DFT results

Compound & Symmetry & Functional & Bulk elastic modulus [GPa] \\
\hline
ThFe4Sb12 & Im-3 & r²SCAN & 99 \\
TiGeCl$_{6}$ & No. 146 & r2SCAN+rVV10 & 17 \\